Calculated properties

With HISS, we obtain for a sheet of Ti2MnTe6 a density of states within about 0.4 eV of the Fermi level of 0.206 states/eV per atom, a spin polarisation near the Fermi level of 49.40 % and a largest spin moment on one atom of 4.309 μB.

With DFT-HSE06, we obtain for a neutral Sc-on-Zr antisite in MgScZr in P4/nmm (24-atom cell, from the pure elements) (remark: doubtful: it includes the strain energy of another functional's geometry) a defect formation energy of 0.05 eV.

With DFT-PBEsol, we obtain for CoNi₃B₄ in Pm a volume of 7.8 Å³ per atom.

With r2SCAN+SOC, we obtain for the (110) surface of Y2ZrAs3 in I4/mmm (11.2 Å film) (remark: doubtful: it includes the strain energy of another functional's geometry) a surface energy of 0.67 J/m².

Calculations on LiScPdSn in F4̄3m with HISS+SOC (remark: doubtful) yield a mean electron mass of 0.56 electron masses.

With DFT-r2SCAN, we obtain for Ga(Sb) in Au₂Sb in P6₃/mmc (1 out of 8) a density of states within about 0.4 eV of the Fermi level of 0.356 states/eV per atom.

With DFT-HSE06, we obtain for a (110) slab of lanthanum dititanate in C2/m (film 5.8 angstroms in thickness) an ionization potential of 7.02 eV.

With DFT-PBEsol, we obtain for a (101̄0) slab of RbAgF₂ in R3̄m (film 3.5 angstroms in thickness) a mean distance to the nearest neighbour of 2.138 Å, a distance between the film's outermost nuclei of 5.322 Å and a shortest distance between two atoms of 2.005 Å.

With DFT-r2SCAN, we obtain for a (0001) slab of Ti₆Sn₂O in P3̄m1 (film 9.4 angstroms in thickness) a surface energy of 1.96 J/m².

In experiments on undoped HgTe (F-43m), the band gap is 0.0 eV (300 K). Calculations on Ca substituting for Hg in HgTe in P3221 (8.33% Ca) with DFT-r2SCAN yield a computed widest gap near the Fermi level of 0.783 eV and a computed gap between filled and empty levels of 0.783 eV.

In experiments on Ru (P63/mmc), the work function is 5.52 eV (single crystal, (0001) face, photoemission). With DFT-r2SCAN, we obtain for a (0001) slab of ruthenium metal in R3̄m (film 10.7 angstroms in thickness) a work function of 5.01 eV.

When WO3 (P21/c) is measured, the band gap is 2.8 eV (n-type). Calculations on alpha-tungstic oxide in P4/ncc with DFT-HSE06 yield a computed widest gap near the Fermi level of 2.005 eV and a computed gap between filled and empty levels of 2.005 eV.

With DFT-r2SCAN, we obtain for Bi(Pb) in Sr₂PbSnO₆ in P2₁/c (1 out of 4) a computed widest gap near the Fermi level of 1.259 eV and a computed gap between filled and empty levels of 0.000 eV.

Calculations on a two-dimensional crystal of Sc₂Bi₂Sb₂Te₉ with DFT-r2SCAN yield an electron affinity of 4.21 eV.

Calculations on ScPtAl in Pnma with DFT-HSE06 (remark: doubtful: it includes the strain energy of another functional's geometry) yield an energy of formation of -1.30 eV per atom.

Calculations on Cl substituting for O in MoOBr4 in I4 (1 in 5) with DFT-r2SCAN (remark: doubtful: it includes the strain energy of another functional's geometry) yield a substitution energy of 2.00 eV.

Calculations on TaIrNiZn in I4̄m2 with DFT-PBEsol yield a density of states within about 0.2 eV of the Fermi level of 0.436 states/eV per atom, a mean Fermi velocity of 1.970 10⁵ m/s, a shear modulus (Hill average) of 72.29 GPa, a Young's modulus (Hill average) of 197.2 GPa, an elastic constant C11 of 266.0 GPa and an elastic constant C12 of 227.4 GPa.

With DFT-r2SCAN, we obtain for the (110) surface of Ta4W3Mo4 in C2/m (4.4 Å film) a mean distance to the nearest neighbour of 2.533 Å, a distance between the film's outermost nuclei of 3.247 Å and a shortest distance between two atoms of 2.486 Å.

Calculations on the (100) surface of Pt8Sb in I4/mmm (8.4 Å film) with DFT-r2SCAN yield a mean distance to the nearest neighbour of 2.665 Å, a distance between the film's outermost nuclei of 6.821 Å and a shortest distance between two atoms of 2.634 Å.

With DFT-r2SCAN, we obtain for Zn(Pd)⁰ (next to 4 Cu, 6 Pd and 4 Zn) in Pd₃CuZn₂ in P4/mmm (24-atom cell, chemical potentials of the pure elements) a defect formation energy of 0.83 eV.

Calculations on thortveitite-type manganous pyrophosphate in C2/m with DSH (remark: not the ground state) yield a computed widest gap near the Fermi level of 6.900 eV, a computed gap between filled and empty levels of 6.900 eV and a largest spin moment on one atom of 4.524 μB.

With OFR2, we obtain for Cs₂HfCl₄Br₂ in C2/m (remark: doubtful) a hole mass (harmonic mean over directions) of 3.363 m_e.

With r2SCAN+D3(BJ), we obtain for I(Se) (site 2 of 4) in TaMo₄S₆Se₄ in Cm (1 out of 8) a density of states within about 0.4 eV of the Fermi level of 0.147 states/eV per atom.

With DFT-HSE06, we obtain for the (100) surface of SrCoSi in P4/nmm (9.7 Å film) a density of states within about 0.2 eV of the Fermi level of 0.536 states/eV per atom.

Calculations on Bᵢ⁰ in Nb₇Au in P4/mmm (supercell of 32 atoms, under gold-rich conditions) with DFT-HSE06 (remark: doubtful: it includes the strain energy of another functional's geometry) yield a defect formation energy of 0.37 eV.

With DFT-PBEsol, we obtain for Cl substituting for O (next to 1 Ge) in Ba2MgGe2O7 in P-421m (1 in 14) a net spin moment of the cell of 0.945 μB and a largest spin moment on one atom of 0.132 μB.

Calculations on BaIrSbF in P4/nmm with DFT (LDA) yield a computed band gap of 0.00 eV.

With DFT-PBEsol, we obtain for a film with its surfaces parallel to the (100) planes of YTi₂Ir₂ (~8 Å thick, indexed on the ordered crystal's axes) a lattice constant a of 4.196 Å, a lattice constant b of 10.66 Å, a mean distance to the nearest neighbour of 2.526 Å and a height between the outermost atoms of 6.316 Å.

With SG4, we obtain for a (110) slab of IrRh₂Ni₂Al₅ in P4/mmm (film 4.2 angstroms in thickness) a density of states within about 0.2 eV of the Fermi level of 0.541 states/eV per atom.

With DFT-PBEsol, we obtain for Cs₃Bi₃S₃Te₂Se in Cm a transverse speed of sound in a polycrystal of 1.718 km/s and an elastic Debye temperature of 176.9 K.

With HSE03, we obtain for a (110) slab of CoNi₂Sn₄ in C2/m (film 3.8 angstroms in thickness) a work function of 4.50 eV.

In experiments on SnO (P4/nmm), the smallest direct gap is 2.27 eV. With DFT (LDA), we obtain for alpha-stannous oxide in P4/nmm (remark: doubtful: the gap is so narrow that the bands may be crossed or inverted) a computed smallest direct gap of 1.908 eV.